Calculated properties

Crystal, Space group, Case, Functional, Remark, Result, experiment
calcite CaCO3, R-3c, "neutral Ca vacancy, 40-atom cell, from the pure elements", MS2, doubtful: it includes the strain energy of another functional's geometry, formation energy 10.38 eV, -
trigonal Sn4S5Se3, P3m1, "Bi atom occupying a Sn lattice site (site 4 of 4), doped with 8.33% bismuth", LDA, -, calculated gap between filled and empty levels 0.000 eV, -
orthorhombic CuAgCr2Ti2S8, Imm2, -, r²SCAN, -, net magnetic moment 0.43 μB per atom, -
α-Sr2VO4, I4/mmm, "(001) surface, 6.3 Å film", PBEsol, -, work function 1.81 eV, -
Rb4SeS, P4/mmm, -, PBE, -, highest zone-centre vibration of the computed cell 148.8 cm⁻¹; energy of mixing from Rb2Se and Rb2S in the Fm-3m structure 2.741 meV/atom, -
(10-10) rhombohedral AlCu surface, R-3m, 4.8 Å thick layer, PBEsol, -, density of states within about 0.2 eV of the Fermi level 0.377 states/eV per atom, -
(11-20) trigonal BeZn2S2Se surface, P3m1, 7.5 Å thick layer, PET-OMat-S (machine-learned potential), -, surface energy 0.26 J/m², -
Pd2TeS3, Pc, -, PET-MAD-S 1.6 (machine-learned potential), doubtful: it relaxed to a cell whose proportions differ from the given one's by over 8%, elastic Debye temperature 226.3 K, -
boron phosphide, -, "(110)-cut slab, ≈10-Å-thick layer", PBEsol, -, ionization potential 5.57 eV, -
(10-10) hexagonal lead sulfide surface, P6_3mc, 7.1 Å thick layer, HSE06, -, calculated band gap 1.49 eV, bulk PbS (Fm-3m): band gap = 0.41 eV (bulk)
zinc-blende SiGe, F-43m, "(110) surface, 15.9 Å film, hydrogen-capped", r²SCAN, -, surface energy relative to the bulk and H2 molecules 0.263 J/m², -
(001) cubic platinum surface, Fm-3m, 15.7 Å thick layer, PET-OMat-S (machine-learned potential), -, surface energy 1.89 J/m², Pt (Fm-3m): mean surface energy = 2.28 J/m² (at the melting point)
rhombohedral In2Al3P4As, R3m, -, PBEsol, -, lattice constant a 4.013 Å; lattice constant c 49.13 Å; density 3.704 g/cm³; mean distance to the nearest neighbour 2.404 Å; shortest distance between two atoms 2.354 Å, -
trigonal ZrSSe, P3m1, "isolated sheet, 2-layer stack", PBE+D3(BJ), -, ionization potential 5.74 eV, -
rhombohedral Mg2AgCuSb2, R3m, -, PBE, -, lattice constant a 4.532 Å; lattice constant c 22.28 Å, -
(001) tetragonal AuSn2 surface, I4/mmm, 6.5 Å thick layer, WC, doubtful: it includes the strain energy of another functional's geometry, surface energy 0.36 J/m², -